Compound; Symmetry; Case; Functional; Remark; Result
potassium nickel oxide (K₄Ni₃O₆); #1; -; r²SCAN+U; -; calculated band-gap energy 0.86 eV
Ce-Pd-Sn compound CePdSn; #62; -; r²SCAN; -; bulk modulus B 82 GPa
cubic nickel diarsenide(111) slab; -; no spin; r²SCAN; -; electron work function 4.85 eV
cesium copper cobalt fluoride (CsCuCoF₆); #15; (110) surface plane; r²SCAN; may be polar; surface energy per unit area 0.46 J/m^2